formula  space group  method  surface energy [J/m²]
(01$\bar{1}$2) rhombohedral O3 Sc1 Tl1 surface  R$\bar{3}$  DFT (r2SCAN)  1.11